First-principles data

compound; system; functional; remark; C_Q (e²qQ/h) of ⁶⁷Zn [MHz]
amorphous InGaZnO₄ with a low mass density of 4.75 g cm⁻³; "Zn atom (bonded to 4 O; 3.34 Å from the defect) at an O vacancy (charge +2; the missing O was bonded to 1 In, 1 Ga and 1 Zn; nearest metals Zn at 2.0 Å, In at 2.3 Å, Ga at 2.9 Å, Zn at 3.2 Å and Ga at 3.3 Å)"; HSE06 on r2SCAN geometries; "such values missed their lab check; a learned potential made the glass"; 24.0